Computed values

an isolated pair of neutral H and Te atoms, lowest electronic state found, classical scattering by the repulsive part of the potential, H striking Te at rest, by laboratory energy | scalar-relativistic r2SCAN (remark: not checked against measurements) | nuclear stopping cross section per target atom at a projectile energy of 101 eV 1.89 eV Å² | nuclear stopping cross section per target atom at a projectile energy of 302 eV 2.63 eV Å² | nuclear stopping cross section per target atom at a projectile energy of 1008 eV 3.25 eV Å² | nuclear stopping cross section per target atom at a projectile energy of 3024 eV 3.14 eV Å²
BAs (F-43m), Sb on As's site at the coherent twin boundary on (111), a rotation twin, charge 0 | r2SCAN (VASP) (remark: not checked against measurements) | E_seg at the site nearest the fault plane, negative for binding -0.065 eV | change in the fault energy per 1% of sites (of the As sites, estimated for a dilute random solution) -0.4 mJ/m²
the reaction SiI2N(C(CH3)(NCH3))(CH3)* → Me-amd* + SiI2* on Ni/Si-terminated NiSi(111), Me-amd: N,N'-dimethylacetamidinate | r2SCAN+rVV10//rev-vdW-DF2 (remark: not checked against measurements; the surface itself rearranges; a bond is so stretched that an adsorbate may be little more than its pieces) | ΔEr (each adsorbed species calculated separately) -0.67 eV
C₂H₆* → 2 CH₃* on Ru(101̄1) | harmonic transition-state theory on rev-vdW-DF2 (remark: this method missed its lab check on barriers; only an estimate, as no saddle converged) | log10 of the forward rate constant in s⁻¹ at 200 °C -3.7 | log10 of the forward rate constant in s⁻¹ at 300 °C -0.8 | log10 of the forward rate constant in s⁻¹ at 400 °C 1.3 | log10 of the site-normalized backward rate constant in s⁻¹ at unit coverages, 300 °C -7.5 | log10 of the reactive sticking coefficient at 300 °C -12.3
the reaction N2H4* → 2 NH2* on Ir(111) precovered with 7.8 NH per nm², 1.03 nm² cell | harmonic transition-state theory on optB88-vdW//rev-vdW-DF2 (remark: the same calculation in rev-vdW-DF2 missed its lab check on clean surfaces' barriers; the layer rearranges into a higher form than its reference, and a lower one may exist; the barrier may be too high, as the path starts above the reactants' lowest state) | log10 of the forward rate constant in s⁻¹ at 200 °C 6.8 | log10 of the forward rate constant in s⁻¹ at 300 °C 7.7 | log10 of the forward rate constant in s⁻¹ at 400 °C 8.4
H_O in a-InGaO (In:Ga = 2:1), averaged over sites | r2SCAN + transition-state theory (remark: a learned potential made the glass; not checked against measurements; in r2SCAN it would probably ionise first at some sites) | log10 rate constant (s⁻¹) at 100 °C for M–H → M′–H transfer over the lowest barrier, q = +1 -9.9 | log10 rate constant (s⁻¹) at 250 °C for M–H → M′–H transfer over the lowest barrier, q = +1 -3.2 | log10 rate constant (s⁻¹) at 400 °C for M–H → M′–H transfer over the lowest barrier, q = +1 0.5
diamond cubic Si (Fd-3m), interstitial N next to interstitial O, charge -1, Cs symmetry, atom: the defect's N, with 3 Si as neighbours | r2SCAN meta-GGA | Einstein frequency along the stiffest axis (all other atoms fixed) 879 1/cm | middle principal Einstein frequency of the atom with the rest of the lattice held fixed 701 1/cm | lowest vibrational wavenumber from the single-atom partial Hessian (all other atoms frozen) 286 1/cm
a-In–Ga–Zn–O with cation ratio In:Ga:Zn = 5:1:3, Ga atom (bonded to 4 O at 1.82 to 1.86 Å), sample 3, generated by quenching, no defect introduced | r2SCAN with semicore states (remark: such values missed their lab check; a learned potential made the glass) | ⁷¹Ga quadrupolar coupling constant C_Q -12.7 MHz
t-HfO₂:Al (P42/nmc) with 12.5% Al on the cation sublattice and 3.12% charge-compensating V_O on the O sublattice, epitaxially strained to the (001) plane of the polar phase at 0% biaxial strain, in its own lowest-energy orientation, single Hf₂₈Al₄O₆₂ SQS | r2SCAN+rVV10 (remark: this method missed its lab check; the tetragonal cell is distorted, and is tetragonal only on average; functionals disagree widely) | orientationally averaged static dielectric constant, clamped cell 24.6 | out-of-plane static permittivity at fixed strain, fourfold axis in plane 25.3 | lowest principal static dielectric constant at constant strain 18.1 | intermediate principal static dielectric constant at constant strain 24.5 | ε_max^S (static, largest principal value) 31.3
free-standing HfO₂ slab (parent phase: polar orthorhombic Pca21, orientation: (001), cation layers: 6), polar along c, 1×2 in-plane supercell, 2 ion pairs adsorbed (OH⁻ on the positive side, H⁺ on the negative side), 2 substitutional lanthanum on hafnium sites and 1 oxygen vacancy per 52 Å² supercell, dopants in the cation plane nearest the negative polar surface | r2SCAN+rVV10 (remark: not checked against measurements; includes a lasting rearrangement of the host; sensitive to the arrangement of H; the k-mesh can miss a band edge) | ionisation energy EI on the P+ side 6.68 eV | VBM depth below the vacuum level of the negative polar face 5.17 eV | electron affinity of the positive polar surface 2.41 eV | electron affinity (EA) on the face with negative polarisation charge 0.90 eV | theoretical band gap (counting any surface states) 4.26 eV
monoclinic hafnium oxide (P2₁/c, No. 14), Ru incorporated on the Hf sublattice, M_tot = 2 μ_B at q = +2, M_tot = 3 μ_B at q = +1 | DD-r2SCAN (remark: a lower electronic state was found; such values missed their lab check) | vertical luminescence energy for conduction-band electron capture, initial defect charge +2 4.40 eV
a-InGaO (In:Ga = 3:1), In atom (bonded to 5 O; 3.90 Å from the defect) at an O vacancy (charge +2; the missing O was bonded to 3 In; nearest metals In at 2.2 Å, In at 2.3 Å, In at 2.3 Å, In at 3.6 Å and In at 3.6 Å) | HSE06 on r2SCAN geometries (remark: such values missed their lab check, which had only other elements; a learned potential made the glass; the sign means little, as η is near 1) | quadrupole coupling constant C_Q of ¹¹⁵In -175 MHz